Simulation summary

Calculations on a sheet of GeSe (+3% uniaxial strain along a shortest lattice vector, other dimensions held) with revTPSS (remark: doubtful) yield a hole effective mass (harmonic mean over directions) of 0.153 m_0. Calculations on ZnSe (+1.2% biaxial strain in the (001) plane) with LDA (VWN) yield a hole effective mass (harmonic mean over directions) of 0.201 m_0. In the lab, unstrained ZnSe (F-43m) shows a hole mass of 0.6 m_e (density-of-states). With LDA, we obtain for trigonal GaAl2As3 (P3m1) (-0.8% uniaxial strain along [1-100]) a hole effective mass (harmonic mean over directions) of 0.177 m_0, an E(ε) − E(0) of 0.506 meV/atom and a uniaxial normal stress (compression negative) of -0.897 GPa. With PBE, we obtain for Ga6NP5 (C222) a hole effective mass (harmonic mean over directions) of 0.196 m_0. Calculations on tetragonal ordered In0.875Al0.125P (P-42m) with SCAN yield a hole effective mass (harmonic mean over directions) of 0.198 m_0. Calculations on monoclinic Al2GeSiO7 (Cm) with AM05 (remark: doubtful) yield a hole effective mass (harmonic mean over directions) of 1.931 m_0. With PBEsol, we obtain for tetragonal Ga2Al2B3As7 (I-4m2) (+2.4% uniaxial strain along [100], other dimensions held) a hole effective mass (harmonic mean over directions) of 0.188 m_0, an E(ε) − E(0) of 5.580 meV/atom and a uniaxial normal stress (compression negative) of 3.928 GPa. With PBE, we obtain for YAgF4 (R-3m) (remark: doubtful) a hole effective mass (harmonic mean over directions) of 4.385 m_0. Calculations on tetragonal Ca2TiSiO6 (P4/mmm) (-0.5% uniaxial strain along [110]) with LAK (remark: doubtful) yield a hole effective mass (harmonic mean over directions) of 1.139 m_0. Calculations on orthorhombic Ca2BiNbO6 (Pmm2) with MS2 (remark: doubtful) yield a hole effective mass (harmonic mean over directions) of 1.155 m_0. With GLLB-SC, we obtain for rhombohedral CdCl2 (R-3m) (remark: doubtful) a hole effective mass (harmonic mean over directions) of 1.755 m_0. With PBEsol, we obtain for α-Si3N4 (P31c) (-1% biaxial strain in the (0001) plane) a hole effective mass (harmonic mean over directions) of 1.436 m_0. Calculations on tetragonal ordered Hf0.25Zr0.5Ti0.25S2 (P-4m2) with r2SCAN yield a hole effective mass (harmonic mean over directions) of 0.367 m_0. With AM05, we obtain for pyrochlore Pb2Ta2O7 (Fd-3m) (at 6 GPa) a hole effective mass (harmonic mean over directions) of 1.798 m_0. Calculations on TiSiS4 (P2) with r2SCAN yield a hole effective mass (harmonic mean over directions) of 1.018 m_0. With PBEsol, we obtain for rhombohedral ordered YIn0.5Ga0.5N2 (R3m) a hole effective mass (harmonic mean over directions) of 0.634 m_0. Calculations on hexagonal Fe2Se3O9 (P63/m) (+3% uniaxial strain along [0001], other dimensions held) with r2SCAN (remark: not the ground state; doubtful) yield a hole effective mass (harmonic mean over directions) of 3.356 m_0. With PBE, we obtain for rhombohedral Al2CS (R3m) (-3.6% biaxial strain in the (0001) plane, other dimensions held) (remark: doubtful) a hole effective mass (harmonic mean over directions) of 0.522 m_0. With PBE, we obtain for trigonal ordered Ga0.5Al0.5As (P3m1) (+3.6% biaxial strain in the (0001) plane, other dimensions held) a hole effective mass (harmonic mean over directions) of 0.072 m_0, an E(ε) − E(0) of 27.99 meV/atom and an avg. in-plane stress (+ = tension) of 4.925 GPa. With PBEsol, we obtain for monoclinic ordered Si2.5Ge0.5N4 (Pm) (-2.4% biaxial strain in the (100) plane) (remark: doubtful) a hole effective mass (harmonic mean over directions) of 1.237 m_0 and an E(ε) − E(0) of 18.28 meV/atom. Calculations on In2SiGeO7 (Cm) with mBJ (remark: doubtful) yield a hole effective mass (harmonic mean over directions) of 2.734 m_0. With PBE+D3(BJ), we obtain for monoclinic ordered Cd0.5Zn0.5PS3 (C2) (+1% biaxial strain in the (001) plane) (remark: doubtful) a hole effective mass (harmonic mean over directions) of 0.864 m_0. Calculations on GeSi5 (Pmma) (-1.6% uniaxial strain along [010]) with PBEsol yield a hole effective mass (harmonic mean over directions) of 0.199 m_0, an E(ε) − E(0) of 2.605 meV/atom and a uniaxial normal stress (compression negative) of -2.533 GPa. With PBEsol+U, we obtain for trigonal TiO2 (P3221) (+0.8% uniaxial strain along [1-100]) (remark: doubtful) a hole effective mass (harmonic mean over directions) of 1.748 m_0. Experimentally, unstrained TiO2 (anatase, I41/amd) has a hole mass of 0.8 m_e (298 K).